{"formula": "Co(0001) (clean surface)", "case": "surface Co atom (bonded to 9 Co, and to Cl of the adsorbate; level with the adsorbate-free surface's top heavy atom; one of 3 alike) beside reacted MoO2Cl2 (split into ClMoO2 (on Co) and Cl (on Co)), coverage = 1.19/nm2", "xc": "r²SCAN on r²SCAN+rVV10 geometries", "remark": "other products may be lower", "Q_Bader of Co (ground state) [e]": 0.14, "final-state partial charge on Co from Bader analysis, including the charge of the core hole [e]": 0.01, "Co local magnetic moment (spin part, ground state) [μ_B]": 1.85, "local spin moment of Co in the presence of the core hole [μ_B]": 0.51}
{"formula": "bare CoSi2(111), ending in a Si-Co-Si trilayer", "case": "surface Co atom (bonded to 7 Si, and to Si of the adsorbate; 0.5 Å below the adsorbate-free surface's top heavy atom) beside reacted SiH2(NEt2)2 (split into C8H21N2Si (on Co and Si) and H (on Co)), coverage 0.91 per nm²", "xc": "r²SCAN on r²SCAN+rVV10 geometries", "remark": "other products may be lower", "Q_Bader of Co (ground state) [e]": -1.30, "final-state partial charge on Co from Bader analysis, including the charge of the core hole [e]": -0.97}
{"formula": "Ru", "sg": "P6_3/mmc, no. 194", "case": "Co on Ru's site at the I2 stacking fault on (0001)", "xc": "DFT (r2SCAN)", "QTAIM charge of Co in the site adjacent to the fault plane [e]": 0.23, "nearest-neighbor distance of Co on the site nearest the fault plane [Å]": 2.631, "Bader charge on Co in the bulk-like region far from the fault [e]": 0.19, "distance between Co and its closest neighboring atom, far from the fault [Å]": 2.622, "relaxation volume at a bulk-like site far from the fault plane [Å³]": -2.2}
{"formula": "TaB2", "sg": "P6/mmm, no. 191", "case": "Co_{i} migration", "xc": "DFT (r2SCAN)", "Bader charge on Co at the saddle point [e]": -0.47, "magnetic moment of Co at the transition state [μ_B]": 0.0, "relaxation volume at the saddle point [Å³]": 17.5, "minimum Co-B distance at the transition state [Å]": 1.92, "minimum Co-Ta distance at the transition state [Å]": 2.09}
{"formula": "single Co atom on unsupported monolayer hexagonal BN with one B vacancy at 2% equibiaxial tensile strain", "case": "as adsorbed", "xc": "r²SCAN+rVV10", "net Bader charge of Co [e]": 1.29, "Hirshfeld magnetic moment of Co [μ_B]": 2.83, "spin moment of the whole cell (N↑ − N↓) [μ_B]": 4, "shortest Co-N distance [Å]": 1.77}
{"formula": "Co/1T-PtS2 monolayer with one upper-face S monovacancy (one Co atom, no substrate)", "case": "adsorption site on approach from below", "xc": "r²SCAN+rVV10", "net Bader charge of Co [e]": 0.85, "Hirshfeld magnetic moment of Co [μ_B]": 2.31, "spin moment of the whole cell (N↑ − N↓) [μ_B]": 3, "shortest Co-S distance [Å]": 2.19, "shortest Co-Pt distance [Å]": 2.50}
{"formula": "bare (110) face of RuAl", "case": "Co atom (in C10H8Co; bonded to 10 C, and to Ru of the surface) of reacted CoCp2 (split into C10H8Co (on Ru) and 2 × H (on Ru)), coverage = 1.00/nm2", "xc": "r²SCAN on r²SCAN+rVV10 geometries", "remark": "other products may be lower", "Q_Bader of Co (ground state) [e]": 0.69, "final-state partial charge on Co from Bader analysis, including the charge of the core hole [e]": 0.54, "core-hole-induced increase in the adsorbate's Bader electron count (overestimates CT)": 1.00}
{"formula": "Co dissolved interstitially in amorphous silicon nitride SiN:H with 20% H", "case": "q = +1, cell-to-cell mean", "xc": "DFT (r2SCAN)", "remark": "the glass is a bond-switching model", "Bader atomic charge of Co at the TS of the hop [e]": 0.69, "total spin magnetic moment at the top of the migration barrier [μ_B]": 2, "closest-atom distance from Co in the transition-state configuration for migration [Å]": 1.89, "E_strain of the glass (transition state of migration) [eV]": 0.83}
{"formula": "single interstitial Co atom in a-InGaZnO4", "case": "q = +2, cell-to-cell mean", "xc": "DFT (r2SCAN)", "remark": "a learned potential made the glass", "q_Bader(Co) at the starting point of migration [e]": 1.35, "net spin moment at the initial site of the migration path [μ_B]": 3, "distance between Co and the closest neighboring atom in the initial configuration for migration [Å]": 1.93, "strain energy of the amorphous host at the initial state of the hop [eV]": 3.20}
{"formula": "single Co adatom on free-standing pristine graphene", "case": "as adsorbed", "xc": "r²SCAN+rVV10", "net Bader charge of Co [e]": 0.26, "Hirshfeld magnetic moment of Co [μ_B]": 2.85, "spin moment of the whole cell (N↑ − N↓) [μ_B]": 2.99, "shortest Co-C distance [Å]": 2.28}
{"formula": "single interstitial Co atom in a-TiO2", "case": "in the +3 charge state, mean over the most stable site of each cell", "xc": "DFT (r2SCAN)", "remark": "a learned potential made the glass", "net Bader charge of Co [e]": 1.65, "spin moment of the whole cell (N↑ − N↓) [μ_B]": 3.3}
{"formula": "TiC", "sg": "Fm-3m, no. 225", "case": "vacancy-mediated migration of Co, substitutional on the Ti site, paired with V_Ti", "xc": "DFT (r2SCAN)", "Bader charge on Co at the saddle point [e]": 0.71, "magnetic moment of Co at the transition state [μ_B]": 0.91, "relaxation volume at the saddle point [Å³]": 3.1, "minimum Co-C distance at the transition state [Å]": 1.94}